{"formula": "trigonal CdHgCu2S4", "sg": "P3m1", "xc": "optB88-vdW", "heat of formation [eV/atom]": -0.37}
{"formula": "tetragonal SrHfO3", "sg": "I4/mcm", "xc": "PBE", "heat of formation [eV/atom]": -3.40, "expt.": "SrHfO3 (monoclinic): formation enthalpy -1783.6 kJ/mol (298 K)"}
{"formula": "rhombohedral VNbCN", "sg": "R3m", "xc": "PBE", "heat of formation [eV/atom]": -0.78}
{"formula": "monoclinic Pb5S2Se3", "sg": "C2/m", "xc": "LDA", "remark": "doubtful: it includes the strain energy of another functional's geometry", "heat of formation [eV/atom]": -0.54}